Simulation summary

Formula, Space group, Theory, Result
B₁₆FeMn₃, P2/m, r²SCAN, formation energy -0.20 eV per atom
Bi₂O₆Sn, P312, HSE06, theoretical band gap 2.14 eV